DFT results

| Compound | Case | Method | Bader charge on the reacting Y atom in the transition state [e] | Bader charge on the reacting F atom in the transition state [e] | Bader charge on the reacting Si atom in the transition state [e] | Bader charge on the reacting Cl atom in the transition state [e] |
|---|---|---|---|---|---|---|
| fluorinated (111) surface of cubic bixbyite Y₂O₃, 3.1 F atoms/nm² | ligand transfer F* + SiHCl(CH3)2 → Cl* + SiHF(CH3)2, which hands Cl to a top Y atom (originally bonded to 3 O and 3 F), 1.94 nm² slab cell | r²SCAN+rVV10 | 2.24 | -0.90 | 2.92 | -0.76 |